Simulation summary

Compound	Symmetry	Case	Method	Remark	Result
surface-chlorinated monoclinic HfO2(-111) (Cl coverage: 9.2 atoms/nm²)	-	reaction HfH2* + Cl* + H2(g) → HfH3* + HCl(g) at a top Hf atom (originally bonded to 4 O and 3 Cl), periodic surface cell, 1.31 nm² in area	ωB97M-V//r2SCAN+rVV10	not checked against measurements; includes the strain of a crowded layer; may include a rearrangement of the surface	reaction energy of the ligand's uptake 0.12 eV
sapphire (alumina)	-	sodium at an interstitial site	DD-RSH-CAM	a lower state may be missing; the host's gap may be too wide; this method missed its lab check	E(0/+1) - E_VBM 9.82 eV; donor ionization energy (0/+1) 0.16 eV
P in place of one Rh atom 2.2 Å below the Rh(111) surface	-	-	BEEF-vdW on rescaled rev-vdW-DF2 geometries	the same calculation in rev-vdW-DF2 missed its lab check on pure metals	E_subst for P replacing Rh, with μ(P) = E(PH3, gas) − (3/2)E(H2, gas) and μ(Rh) = E(solid Rh) per atom -0.55 eV; segregation energy relative to the equivalent site 4.3 Å below the surface (negative if this site is favored) -0.33 eV
water attack on cluster-modeled SiGe (GeH2(SiH3)-SiH3) with Ge-Si bond rupture in aqueous solution	-	+3 explicit H2O, pure H2O, direct, no adduct	ωB97M-V/C-PCM//B3LYP-D4	this method missed its lab check; in ωB97M-V/SMD it lies below a neighboring minimum, so is no barrier from that side	free energy of the second transition state (2 hydrogen transfers) with respect to the isolated reactants at 25 °C 194.6 kJ/mol
cobalt (Co)	Fm-3m	-	DFT (PBEsol)	not checked against measurements	area-normalized bulk ballistic conductance G_bal/A along [1-21] at 300 K 1.68 ×10¹⁵ S/m²
intermediate in the aqueous oxidation of the Si-Ge bond of Si(GeH3)2F-GeH3 (a cluster model of SiGe) by peracetic acid	-	3 further explicit waters, etchant at 1 mol/L, multistep oxidation; at this point: adduct	B3LYP-D4/C-PCM	-	silicon–germanium separation along the bond to the leaving group 2.408 Å; new Si–O bond length 2.033 Å; new bond–leaving group bond angle 82 °
2H-MoS2	P63/mmc	O on S's site next to a vacancy of Mo, 2H polytype, at the measured lattice, charge -2	r2SCAN meta-GGA	such values missed their lab check, which had only other elements	S 2p XPS binding energy shift from the pristine host (initial-state approximation, one atom 2.1 Å away from the defect center) 0.34 eV; Mo 3d XPS binding energy shift from the pristine host (initial-state approximation, one atom 2.3 Å away from the defect center) -0.39 eV; Mo 3d XPS binding energy shift from the pristine host (initial-state approximation, one atom 2.4 Å away from the defect center) -0.83 eV; S 2p XPS binding energy shift from the pristine host (initial-state approximation, one atom 2.4 Å away from the defect center) -1.78 eV; S 2p XPS binding energy shift from the pristine host (initial-state approximation, one atom 2.6 Å away from the defect center) 0.37 eV; S 2p XPS binding energy shift from the pristine host (initial-state approximation, one atom 2.9 Å away from the defect center) -1.60 eV
pristine Ru(0001)	-	pentanenitrile adsorbed, 1.01 nm² of surface per supercell	RPBE//r2SCAN+rVV10	not checked against measurements	energy change on adsorption of the intact molecule (negative if bound) -0.58 eV
missing O atom near the interface of amorphous HfO2 with amorphous InGa3Zn2O8	-	5.5 Å into the amorphous HfO2 from interface 2, total charge 0, reaction: the O vacancy + H2 → 2 H on its cations	HISS	one path at one site in one model; the H2 is bound to the site; may include a change elsewhere in the stack; not checked against measurements	final-state energy relative to the isolated neutral site and gas-phase H2 -1.66 eV
C-covered C54-TiSi2(111) surface with Si termination (atomic C adlayer)	-	slab area 1.36 × 10⁻¹⁴ cm² per cell	r2SCAN+rVV10//rev-vdW-DF2	not checked against measurements; the surface itself rearranges; lies above a mixture of thinner and denser layers in rev-vdW-DF2	E_f per adsorbate at 8.8 nm⁻² (average, referenced to CH4(g) and H2(g)) 2.12 eV; E_f per adsorbate at 9.5 nm⁻² (average, referenced to CH4(g) and H2(g)) 2.11 eV
SiHF3 adsorbed on Ni/Si-terminated NiSi(111)	-	-	rev-vdW-DF2	-	length of the longest F-Si bond within the adsorbed species 1.59 Å; adsorbate Si–H bond length 1.47 Å
polar orthorhombic (Pca21) Hf0.5Zr0.5O2 with Gd on 12.5% of the cation sites and Ta on 12.5% of the cation sites	-	stress-free, one quasi-random Hf12Zr12Gd4Ta4O64 cell	r2SCAN+rVV10	-	⟨ε^S⟩, static relative permittivity 24.7; static dielectric tensor component ε11 at fixed strain, with 1 along the long axis a 21.3; constant-strain static dielectric constant, b-axis component 27.0; low-frequency dielectric constant along [001], the polar axis, at constant strain 26.0
P/h-BN (one atom on a free-standing monolayer with a single N vacancy)	-	the relaxed defect's two sides differ, and one is called the upper	r2SCAN+rVV10	barely checked against measurements	E_bind at the global-minimum site (free-atom reference, bound states positive) 7.32 eV; energy relative to an adatom on the pristine sheet (at its deepest site) -7.18 eV
AlN(0001) with H background coverage around the reaction site	-	reaction GaH(g) + NH2* → NH(GaH2)* (insertion in a surface bond) at a surface Al atom, H-covered to 0.75 monolayer, next to an H-covered Al, 1.00 nm² periodic surface cell	r2SCAN+rVV10	the surface rearranged as it relaxed	d(Ga–N) at the TS (bond formed) 2.00 Å; d(Ga–H) at the TS (bond formed) 1.60 Å; d(N–H) at the TS (bond cleaved) 1.65 Å; minimum possible magnitude of the imaginary frequency at the saddle point 1321 1/cm
single gas-phase pair of neutral Ga and Cd atoms	-	lowest potential curve found, separated-atom asymptote set to zero	scalar-relativistic LDA	not checked against measurements	V(r = 0.3 Å) 9194.0 eV; V(r = 0.35 Å) 6148.6 eV; V(r = 0.4 Å) 4302.3 eV; V(r = 0.45 Å) 3093.3 eV; V(r = 0.5 Å) 2201.7 eV; V(r = 0.6 Å) 1175.8 eV
Gd,F-codoped monoclinic Hf0.5Zr0.5O2 (P21/c) with Gd on 3.12% of cation sites and F on 1.56% of anion sites	-	cell and ions relaxed to zero stress, single Zr16Hf15GdO63F SQS cell	r2SCAN meta-GGA	-	⟨ε^S⟩, static relative permittivity 18.8; smallest principal component of the clamped static dielectric tensor 15.5; middle principal static relative permittivity at fixed strain 19.7; largest principal static dielectric constant at fixed strain 21.2